First-principles data

formula  case  method  Nb 4d share of the extra electron's orbital in the relaxed anion [%]  H 1s share of the extra electron's orbital in the relaxed anion [%]  C 2p share of the extra electron's orbital in the relaxed anion [%]  root-mean-square radius of the extra electron's orbital in the relaxed anion [Å]
gaseous Nb(O)Et3  name: triethyloxoniobium  ωB97M-V//ωB97X-D3(BJ)  82  5  5  1.6